| Crystal | Symmetry | Functional | Remark | Energy of mixing from SrAuAs and CaAuAs in the P63/mmc structure [meV/atom] |
|---|---|---|---|---|
| ordered Sr0.5Ca0.5AuAs | Imm2, #44 | r2SCAN | doubtful: the cell and its end members may not have kept one structure | 8.884 |
| ordered Sr0.75Ca0.25AuAs | C2/m, #12 | PBEsol | doubtful: the cell and its end members may not have kept one structure | 3.724 |